DFT results

Compound, Symmetry, Functional, Hole mass (harmonic mean over directions) [m_e]
Cs2PbF2Cl2, I4/mmm, r2SCAN+rVV10+SOC, 0.670